{"formula": "gaseous W(CO)4(NH3)⁻", "case": "doublet, anion of: amminetetracarbonyltungsten", "xc": "ωB97X-D3(BJ)", "largest C-W-N angle [degrees]": 175}